compound	space group	system	theory	remark	result
loss of one H atom from adsorbed CH4 to the Ru(0001) surface, leaving CH3* and H*, at an iodine precoverage of 5.9 atoms per nm²	-	A = 1.02 nm²	optB88-vdW//rev-vdW-DF2	the same calculation in rev-vdW-DF2 missed its lab check on clean surfaces' barriers	activation barrier from the adsorbed reactant 0.89 eV; reverse activation barrier from the separately adsorbed products 0.53 eV; energy of the transition state relative to the gas-phase reactant 0.60 eV; energy of the transition state less that on the clean surface, both relative to the gas 0.01 eV
low-density amorphous structure of InGaZnO4 at 5.53 grams per cubic centimetre	-	O atom (bonded to 3 In and 1 Zn; 2.83 Å from the defect) at interstitial H (charge -1; as H on metal; nearest metals In at 1.9 Å, In at 2.3 Å, Ga at 3.2 Å, In at 3.2 Å and In at 3.3 Å)	DFT (r2SCAN)	not checked against measurements; a learned potential made the glass; usually not the lowest form at this charge; without the cell's charged background, about 0.2 eV higher per unit of positive charge; with the core hole its sign may differ	initial-state O 1s binding-energy shift (relative to its element's mean in the defect-free film) 0.42 eV; initial-state O 1s binding-energy shift (relative to the same atom without the defect) -0.04 eV
•Si≡SiO2 dangling-bond center close to the interface between SiO2 and (110)-oriented Si0.75Ge0.25 biaxially strained to Si	-	1.4 Å into the amorphous SiO2 from interface 1, total charge 0, reaction: Si• + HCl → Si-Cl + H	DFT (r2SCAN)	one path at one site in one model; not checked against measurements	energy of the initial state relative to the neutral dangling bond alone and HCl in the gas 0.43 eV; energy of the transition state relative to the neutral dangling bond alone and HCl in the gas 1.00 eV; energy of the final state relative to the neutral dangling bond alone and HCl in the gas 0.38 eV; reaction energy from separated reactants to separated products 0.40 eV
Al cluster with 4 atoms on H-covered Si(111), at one H per top Si atom	-	without surface reaction	r²SCAN+rVV10	this method missed its lab check; rests on an intact structure that is metastable against reacting with the surface; the flat form may be barely stable, or a saddle; the heaped form may be barely stable, or a saddle; the flat form isn't level	energy of the heaped or upright form less the flat-lying form 0.44 eV
zinc-blende GaP	F-43m	O on P's site, in its lowest form at each charge	hybrid DFT (HSE06)	a charge isn't stable at this strain; not checked against measurements	transition level above the valence band top at -2% biaxial strain in the (001) plane in the most favourable orientation (+1/0) 1.254 eV; transition level above the valence band top at +2% biaxial strain in the (001) plane in the most favourable orientation (+1/0) 1.277 eV
Ag monomer at an A step, the kind with square microfacets, on Ag(111)	-	-	r²SCAN+rVV10	this method missed its lab check on barriers	hopping barrier on the upper terrace 0.065 eV; hopping barrier along the step's foot 0.283 eV; barrier for descending the step by a hop, from its upper edge 0.463 eV; Ehrlich-Schwoebel barrier by a hop (descent saddle less terrace saddle) 0.415 eV; barrier for descending the step by exchange, from its upper edge 0.328 eV; Ehrlich-Schwoebel barrier by exchange (descent saddle less terrace saddle) 0.280 eV
c-boron arsenide	-	ruthenium atom occupying a boron lattice site (Ru_B), 1×10²⁰ cm⁻³ of defects in the +1 charge state, neglecting phonon-carrier scattering	HSE06 (partly with r²SCAN force constants) + T-matrix and Boltzmann transport	the same calculation in r2SCAN missed its lab check on dopants that give free carriers; from a small supercell, whose images affect the defect strongly	lattice thermal conductivity at 300 K (free paths limited by boundaries to 20 nm) 19.1 W/(m K); lattice thermal conductivity at 300 K (free paths limited by boundaries to 100 nm) 50.6 W/(m K); lattice thermal conductivity at 300 K (free paths limited by boundaries to 1000 nm) 96.1 W/(m K)
sublimation In2(C2H7N2)2(Me)4(s) → In2(C2H7N2)2(Me)4(g) (C2H7N2 has SMILES CN(C)[NH-])	-	molecular solid, space group P-1, 1 formula unit in the primitive cell, assumed isostructural with the gallium analog	r²SCAN+rVV10//rev-vdW-DF2	the same calculation in rev-vdW-DF2 missed its lab check on differences between like compounds; the real compound may be bridged, and far less volatile	static sublimation energy (no vibrations) 110.3 kJ/mol; sublimation enthalpy at 298 K 104.3 kJ/mol
a free-standing (-101) film of 8 cation layers cut from monoclinic (P21/c) ZrO2	-	with 3 H2O taken up on each face per 35 Å² cell	r²SCAN on r²SCAN+rVV10 geometries	not checked against measurements	energy relative to the bulk monoclinic (P21/c) phase and free H2O at 0 K -89.5 meV per cation
CCC* → C2* + C* on Al-terminated Al3Ta(110)	-	-	optB88-vdW//rev-vdW-DF2	the same calculation in rev-vdW-DF2 missed its lab check; the surface itself rearranges	activation barrier from the adsorbed reactant 2.92 eV
aluminum acetylacetonate species Al(acac)(CH3) on Mo(110)	-	acac: acetylacetonate	optB88-vdW//rev-vdW-DF2	the same calculation in rev-vdW-DF2 missed its lab check	formation energy (against Al(s), CH4(g), H2O(g) and H2(g)) 1.04 eV
alpha-Al2O3	R-3c	interstitial O, net spin 0 μB at charge 0 and 1 μB at charge -1	DFT (r2SCAN)	one charge is never the lowest (negative U); from an extrapolated curve; such values missed their lab check	relaxation energy (charge -1, from the geometry of charge 0) 4.23 eV; Huang Rhys factor (charge -1, from the geometry of charge 0) 64